Simulation summary

PtRhW [No. 44] was studied in PBEsol, where its vt (polycrystal) equals 2.955 km s⁻¹ and its θD^el equals 401.8 K.
Within HISS, As_Te (site 5 of 5) in Ti₄HfTe₁₀ [No. 164] (1 in 30) is found to have a near-Fermi-level density of states (DOS, window half-width ≈ 0.4 eV) of 0.223 states/eV per atom.